First-principles data

monoclinic zirconium(IV) oxide (space group P2_1/c, no. 14), Pt_Zr, charge +2, spin 1, about C1 symmetry, nucleus: O with 1 Pt at 1.98 Å and 3 Zr at 2.24 to 2.45 Å, 2.94 Å from the atom with the most spin
functional: HSE06
remark: a lower, rearranged state exists
spin-up minus spin-down p occupation in the atom's PAW sphere: 0.110 electrons